Simulation summary

Compound; Symmetry; System; Theory; Result; measured
SrZnC₂O₆; R3̄, No. 148; -0.75% biaxial strain in the (10-10) plane; BLYP; "energy relative to the unstrained cell -0.589 meV/atom; mean in-plane stress, positive in tension -0.798 GPa"; -
Zn₄S₃Se; P3m1, No. 156; -; r2SCAN; "lowest optical phonon at the zone centre (negative if imaginary) 49.52 cm⁻¹; mean lattice thermal conductivity at 300 K 18.39 W/(m K); lattice thermal conductivity across the c axis at 300 K 19.75 W/(m K); lattice thermal conductivity along the c axis at 300 K 15.69 W/(m K); mean lattice thermal conductivity at 300 K with a single isotope of each element 19.34 W/(m K)"; -
Mo2ReSSe5; Cm; -2.4% biaxial strain in the (001) plane, other dimensions held; r2SCAN+D3(BJ); "density of states within about 0.2 eV of the Fermi level 0.408 states/eV per atom; mean in-plane stress, positive in tension -4.714 GPa"; -
Cr3N; P-6m2; -; PBEsol; net magnetic moment 0.11 μB/atom; -
Mg3Al2O6; R3m; -; HSE06; computed smallest direct gap 5.474 eV; -
Mg₂HfZn₆; P6/mmm, No. 191; -; PBEsol; phonon-limited resistivity at 300 K 22.2 μΩ cm; -
zinc blende BeTe; -; +2.25% shear strain between [110] and [001]; r2SCAN0; computed smallest direct gap 5.147 eV; unstrained BeTe (F-43m): smallest direct gap 4.1 eV (298 K)
ZrAuZn₂; Fm3̄m, No. 225; -; HSEsol+SOC; "density of states within about 0.2 eV of the Fermi level 0.405 states/eV per atom; mean Fermi velocity 5.617 10⁵ m/s"; -